DFT results

| Compound | System | Theory | Remark | Solute–vacancy binding energy for an adjacent Nb vacancy (positive = attraction) [eV] |
|---|---|---|---|---|
| Ir at an Nb site in a-NbN | mean of the per-site values | PBEsol on r2SCAN geometries | not checked against measurements; a learned potential made the glass; some hops differ from the host atom's; some hops don't start from their lowest state; sites were chosen for an easy hop of the host's atom | -0.22 |
| Mo at an Nb site in a-NbN | mean of the per-site values | RPBE on r2SCAN geometries | not checked against measurements; a learned potential made the glass; sites were chosen for an easy hop of the host's atom | -0.13 |